DFT results

BaSrMgP2 [Cmc21] by r2SCAN+rVV10 and r2SCAN -> average longitudinal optical (LO) phonon energy 34 meV
La2Pt2O5 [P42/m] by r2SCAN meta-GGA -> average longitudinal optical (LO) phonon energy 39 meV
BiHfTaO6 [P-31c] by r2SCAN meta-GGA -> average longitudinal optical (LO) phonon energy 63 meV
zinc-blende BP [F-43m] by r2SCAN meta-GGA -> average longitudinal optical (LO) phonon energy 102 meV
RhSbS [P213] by r2SCAN meta-GGA -> average longitudinal optical (LO) phonon energy 28 meV
Zr2NiRuSb2 [I-42d] by r2SCAN meta-GGA -> average longitudinal optical (LO) phonon energy 32 meV
Cu2TeS3 [Cc] by r2SCAN meta-GGA -> average longitudinal optical (LO) phonon energy 23 meV
InSb3S6 [P21/m] by r2SCAN+rVV10 and r2SCAN -> average longitudinal optical (LO) phonon energy 24 meV
CdAl4Sb4S [R3m] by r2SCAN+rVV10 and r2SCAN -> average longitudinal optical (LO) phonon energy 32 meV
AuRhS2 [R-3m] by r2SCAN meta-GGA -> average longitudinal optical (LO) phonon energy 12 meV
antimony(III) sulfide (Sb2S3) [C2/m] by r2SCAN+rVV10 and r2SCAN -> average longitudinal optical (LO) phonon energy 25 meV
AgPdGaO4 [Imma] by r2SCAN meta-GGA -> average longitudinal optical (LO) phonon energy 51 meV
Ba2CaSnSe4 [P2/m] by r2SCAN+rVV10 and r2SCAN -> average longitudinal optical (LO) phonon energy 17 meV
GaPSeS3 [P1] by r2SCAN meta-GGA -> average longitudinal optical (LO) phonon energy 35 meV
SrSm2Al2O7 [I4/mmm] by r2SCAN meta-GGA -> average longitudinal optical (LO) phonon energy 68 meV
KZnSb [P63/mmc] by r2SCAN+rVV10 and r2SCAN -> average longitudinal optical (LO) phonon energy 20 meV